Calculations on m-Hf0.5Zr0.5O2 (space group P21/c) with substitutional Y at 6.25% and Ce at 3.12% of cation sites plus charge-compensating vacancies at 1.56% of O sites (stress-free, one quasi-random Zr15Hf14Y2CeO63 cell) with r2SCAN+rVV10 yield an Y effective coordination number of 6.7, a mean Y bond length of 2.263 angstrom, a Hf effective coordination number of 6.5, a mean Hf bond length of 2.120 angstrom, a Zr effective coordination number of 6.7 and a mean Zr bond length of 2.143 angstrom.
Calculations on the gas-phase reaction Rh(thd)(CO)2 + H2 → RhH(CO)2 + Hthd (thd: 2,2,6,6-tetramethyl-3,5-heptanedionato) with CCSD(T)//PBE0-D3(BJ) (remark: not checked against measurements) yield a heat of reaction at 298 K (ΔH, negative if exothermic) of 159.5 kJ mol⁻¹.
Calculations on hydrogen transfer from adsorbed CH3CHC to the Si-terminated HfSi(210) surface (b < c < a setting) to form adsorbed CH2CHC with r2SCAN+rVV10//rev-vdW-DF2 (remark: the same calculation in rev-vdW-DF2 missed its lab check) yield an E_TS − E_IS, with the adsorbed reactant as initial state of 0.59 eV.
Calculations on the (10-10) surface of Al2O3 [R-3c] (corundum-type structure, 12.4 Å slab, relaxed in the 1×1 cell, cut between atomic planes 1.15 Å apart, with O outermost on both sides, for the Al atom 0.42 Å below the outermost atom) with r2SCAN (remark: may depend on the slab's thickness) yield an out-of-plane displacement Δz from the bulk site (positive outward) of -0.16 angstrom, a lateral displacement relative to the bulk-terminated position of 0.07 angstrom, a Bader charge of 2.46 e and a minimum Al-O distance of 1.693 angstrom.